DFT results

DFT-LDA gives aluminum nitride (P-6m2) a total energy per atom referenced to the wurtzite (B4) structure of 783.7 meV per atom.
LAK predicts that zinc blende gallium nitride has a total energy per atom referenced to the wurtzite (B4) structure of 7.76 meV per atom.
PET-OMat-S (machine-learned potential) predicts that boron nitride (P6_3/mmc) (NiAs-type starting geometry) (remark: doubtful: it includes the strain energy of another functional's geometry) has a total energy per atom referenced to the wurtzite (B4) structure of 1787 meV per atom.
DFT-LDA gives zinc oxide (P4_2/mnm) (remark: doubtful: it includes the strain energy of another functional's geometry) a total energy per atom referenced to the wurtzite (B4) structure of 36.83 meV per atom.